Calculations on Mn migration by the vacancy mechanism in ZrB2 [P6/mmm] (on Zr's site, paired with a vacancy of Zr) with RPBE on r2SCAN geometries (remark: the same calculation in r2SCAN missed its lab check; may not be converged with the cell's size) yield an activation energy of diffusion at a fixed vacancy concentration of 4.80 eV.